Computed values

Crystal & Symmetry & Theory & Formation enthalpy [eV atom⁻¹] \\
\hline
Sc5Pt & C2/m & r2SCAN & -0.44 \\